Ba1 Bi1 Hf1 Sb1 in R3m, rhombohedral
functional: SCAN
average DOS within approximately ±0.2 eV of the Fermi level: 0.210 states/eV per atom
mean Fermi speed: 5.850 10⁵ m/s

Mo2 Ru3 in R-3m, rhombohedral
functional: revPBE
average DOS within approximately ±0.2 eV of the Fermi level: 1.248 states/eV per atom

TiWN2 in P4/mmm, on the lattice of TiNbN2
functional: GGA-PBE
average DOS within approximately ±0.2 eV of the Fermi level: 0.539 states/eV per atom

Ca1 O6 Pb1 Ru2 in I-42m, tetragonal
functional: SCAN
average DOS within approximately ±0.2 eV of the Fermi level: 0.461 states/eV per atom
spin polarization around the Fermi energy: -50.87 %
largest local magnetic moment (spin contribution): 1.231 μB

Ag3 In4 in I4/mmm, tetragonal, uniaxial [001] strain of +1.5%
functional: r²SCAN
average DOS within approximately ±0.2 eV of the Fermi level: 0.351 states/eV per atom
E(ε) − E(0): 0.273 meV per atom
applied uniaxial stress (σ > 0 for tension): 0.172 GPa

Co1 Ge2 Pt3 Si2 in P4mm, tetragonal
functional: GGA-PBEsol
average DOS within approximately ±0.2 eV of the Fermi level: 0.218 states/eV per atom

TiSSe in P-3m1, +2% uniaxial strain along [1-100]
functional: LDA+SOC
average DOS within approximately ±0.2 eV of the Fermi level: 0.288 states/eV per atom

K2PbCuBr6 in Fm-3m
functional: r²SCAN
remark: doubtful
average DOS within approximately ±0.2 eV of the Fermi level: 0.197 states/eV per atom

Al1 In1 Te2 in R-3m, rhombohedral, uniaxial [11-20] strain of +2.4%
functional: GGA-PBEsol
average DOS within approximately ±0.2 eV of the Fermi level: 0.267 states/eV per atom
mean Fermi speed: 6.788 10⁵ m/s
E(ε) − E(0): 2.279 meV per atom
applied uniaxial stress (σ > 0 for tension): 1.060 GPa

Co1 Cu1 La2 Sb4 in P-4m2, tetragonal, biaxial ε∥ = -1.5%, (001) plane
functional: WC
average DOS within approximately ±0.2 eV of the Fermi level: 0.700 states/eV per atom
spin polarization around the Fermi energy: -34.10 %

Ag1 Mo1 in Cmmm, orthorhombic
functional: AM05
average DOS within approximately ±0.2 eV of the Fermi level: 0.676 states/eV per atom
mean Fermi speed: 5.638 10⁵ m/s

Ge4 Si3 Sn1 in P3m1, trigonal, sheared by +3% between the [0001] and [1-100] axes
functional: GFN1-xTB (tight binding)
average DOS within approximately ±0.2 eV of the Fermi level: 0.090 states/eV per atom
E(ε) − E(0): 1.782 meV per atom
stress in shear: 0.769 GPa